Calculated properties

- BaCaGe2 in Pnma: r2SCAN interband part of Im ε(ω) at a photon energy of 0.5 eV 14, interband part of Im ε(ω) at a photon energy of 0.75 eV 18, interband part of Im ε(ω) at a photon energy of 1 eV 9.9, interband part of Im ε(ω) at a photon energy of 1.25 eV 8.4, interband part of Im ε(ω) at a photon energy of 1.5 eV 6.5, interband part of Im ε(ω) at a photon energy of 2 eV 12